DFT results

At the PBEsol level, the (100) Ce1 K1 Se4 surface (space group P4/nbm) (12.5 Å thin film) shows an electron work function of 3.90 eV.
At the HSE06 level, the (0001) Cu1 Se2 surface (space group P63/mmc) (9.7 Å thin film) shows an electron work function of 6.44 eV.
At the PBEsol level, an atomically thin sheet of Ge2 Te3 shows an electron work function of 4.96 eV.
According to PBEsol, a (010) film of MnPdTe4 (about 8 Å thick ({11-20} on the underlying hexagonal axes)) has an electron work function of 4.72 eV.
At the PBEsol level, the (10-11) surface of KRuO3 (space group R-3m) (17.9 Å film) shows an electron work function of 3.27 eV.
According to r2SCAN+rVV10, a (100) film of NiAl2 (about 8 Å thick ({100} on the underlying tetragonal axes)) has an electron work function of 4.70 eV.
At the HSE06 level, the (11-20) Cr1 Mo2 N4 V1 surface (space group P3m1) (6.9 Å thin film) shows an electron work function of 4.16 eV.
According to r2SCAN, the (100) Ga3 Sr2 surface (space group Fdd2) (10.4 Å thin film) has an electron work function of 2.29 eV.
According to PBEsol, the (110) surface of RuFeIr4 (space group Pmmm) (8.7 Å film) has an electron work function of 5.45 eV.
According to PBEsol, the (001) Ag1 Fe2 S3 surface (space group P21/c) (10.6 Å thin film) (remark: doubtful) has an electron work function of 5.17 eV.
According to PBEsol, the (101) surface of Ta4Ir (space group I4/m) (9.0 Å film) has an electron work function of 3.68 eV.
At the r2SCAN level, a slab cut parallel to the (001) plane of Bi3 Ca2 In2 (film thickness ca. 10 Å, {0001} surface in the underlying hexagonal setting, Ga substitution at the outermost In positions) (remark: doubtful) shows an electron work function of 4.43 eV.
At the WC level, the (010) surface of Y2PdAuAl4 (space group Amm2) (4.3 Å film) shows an electron work function of 3.61 eV.
At the HSE06 level, a slab cut parallel to the (010) plane of Au3 In2 Sn1 (slab thickness of about 8 Å, indexed in the ordered cell, In atoms nearest the surface replaced with Bi) shows an electron work function of 4.15 eV.
According to WC, the (11-20) surface of ScZrN2 (space group R-3m) (4.8 Å film) has an electron work function of 2.10 eV.
At the HSE06 level, the (100) La2 Ni2 Sn1 surface (space group P4/mbm) (7.5 Å thin film) shows an electron work function of 2.47 eV.